Simulation summary

| compound | symmetry | case | theory | result |
|---|---|---|---|---|
| Co13Au2Ni12 | No. 8 | dopants close together | optPBE-vdW | N(E) within ~0.4 eV of EF 1.139 states/eV per atom; electron spin polarization in an energy window around EF -66.11 %; total spin moment per cell 28.18 Bohr magnetons; maximum local spin moment 1.693 Bohr magnetons |
| Ca2Pd2Bi | - | (100) slab, around 8 Å in thickness, indices relative to the ordered structure's axes, outermost Ca exchanged for Sr | MS1 | workfunction 2.33 eV |
| Ru2Si | C2/m | (001) surface, 16.2 Å film | r²SCAN | avg. NN distance rNN 2.385 Å; film thickness (nucleus to nucleus) 14.42 Å; shortest nearest-neighbor distance 2.293 Å |
| SrCaAuAl | No. 38 | neutral antisite aluminum on the strontium sublattice, 24-atom supercell, referenced to the pure elements | MACE-MPA-0 (machine-learned potential) | energy of formation 0.84 eV |
| lead(II) selenide(11-20) slab | No. 194 | film 6.3 angstroms in thickness | r²SCAN | avg. NN distance rNN 2.998 Å; film thickness (nucleus to nucleus) 3.949 Å; shortest nearest-neighbor distance 2.984 Å |
| ordered In0.25Ga0.75Se | No. 221 | - | HSE | theoretical band-gap energy 0.00 eV |
| HfMnIr2Co2Al2 | No. 115 | neutral hafnium-site vacancy, 32 atoms/cell | r²SCAN | average nearest-neighbor outward relaxation at the defect site -0.088 Å; maximum host-atom displacement Δr_max 0.240 Å |
| Ni3Cu3Sn2 | No. 47 | - | r²SCAN | unit cell dimension a 3.807 Å; b 3.815 Å; lattice parameter c 7.262 Å |
| Hf4N3 | No. 160 | titanium incorporated on the hafnium sublattice (site 2 of 4), on 1 of 16 sublattice sites | revTPSS | N(E) within ~0.4 eV of EF 0.421 states/eV per atom; electron spin polarization in an energy window around EF -1.51 %; total spin moment per cell 0.748 Bohr magnetons; maximum local spin moment 0.066 Bohr magnetons |
| HfZr4C5 | I4/mmm | neutral Zr-on-Hf antisite, 50-atom cell, from the pure elements | PET-MAD-S 1.6 (machine-learned potential) | energy of formation 0.13 eV |
| YGa3Al2N6 | No. 3 | - | MACE-MPA-0 (machine-learned potential) | volume per atom 12.3 Å3/atom |
| ordered Mg0.2Zn0.8 | No. 12 | aluminum incorporated on the zinc sublattice (site 1 of 2), on 1 of 24 sublattice sites | GGA-PBEsol | unit cell dimension a 8.662 Å; b 4.052 Å; lattice parameter c 6.129 Å; ⟨d⟩ from the doped site to its 12 NNs 2.812 Å; volumetric strain based on volume per atom 0.635 % |
| La3SnSb2 | Immm | - | r²SCAN | volume per atom 35.4 Å3/atom |
| CaAgZn4 | No. 216 | - | optPBE-vdW | N(E) within ~0.4 eV of EF 0.405 states/eV per atom |
| Rb2PdI6 | Fm-3m | (111) surface, 6.4 Å film | HSEsol | theoretical Eg^dir 1.181 eV |
| DyNiIn2(001) slab | No. 63 | film 7.4 angstroms in thickness | GGA-PBEsol | specific surface energy 1.30 J/m^2 |